Computed values

[LDA] Ruddlesden-Popper Ba2ZrO4 in No. 139: reciprocal of the direction-averaged inverse hole effective mass = 1.440 m₀